{"formula": "H2O* + Cl* → HCl* + OH* on Ir(111) (7.8 Cl/nm² precoverage)", "case": "cell cross-section 1.03 nm^2", "xc": "rev-vdW-DF2", "remark": "this method missed its lab check on clean surfaces' barriers; the layer rearranges into a higher form than its reference, and a lower one may exist; the barrier may be too high, as the path starts above the reactants' lowest state; the search may have missed a lower arrangement of the layer", "activation barrier from the separately adsorbed reactants [eV]": 1.25, "reverse activation barrier from the separately adsorbed products [eV]": 0.10}